Simulation summary

B3LYP-D4/C-PCM with no outer waters predicts that [Cu(NH₂OH)₂(H₂O)₄]2+ (solvent: water) (octahedral, doublet, ligand bound by 1 O on N and 1 amine N, protonated at O on N and amine N; ligand, in any protonation state: hydroxylamine) has a bond length from Cu to the ligand's O on N of 1.987 Å, a bond length from Cu to the ligand's amine N of 2.035 Å, a shortest bond length from Cu to water of 2.049 Å and a longest bond length from Cu to water of 2.459 Å.